DFT results

ordered Ba0.5Sr0.5Cu4 (Cmcm, #63) | GGA-PBE | density: 6.51 g/cm³ | energy above competing phases: 15 meV/atom | cohesive energy: 3.22 eV/atom | states at Fermi level: 0.43 per eV per atom
ZrPt5P (P4/mmm, #123) | r²SCAN | density: 16.37 g/cm³ | energy above competing phases: 2 meV/atom | cohesive energy: 6.20 eV/atom | states at Fermi level: 0.35 per eV per atom
KSiBO4 (P6_3, #173) | HSE | theoretical band gap: 7.32 eV
TbAl3 (R-3m) | r²SCAN | volume: 19.4 Å³/atom